Formula & System & Functional & Remark & Most stable defect charge state with the Fermi energy at the amorphous Si$_3$N$_4$ valence-band edge [e] & Equilibrium charge state at E$_F$ = E$_C$ in a-Si$_3$N$_4$ [e] \\
\hline
Sb_Si in the vicinity of the SiO$_2$/Si$_3$N$_4$ heterointerface & site in the amorphous SiO$_2$ film, 1.3 Å off interface 2, bonds to 1 nitrogen and 3 oxygen & DFT-r2SCAN & one site in one model; shallow levels aren't counted & 0.00 & -1 \\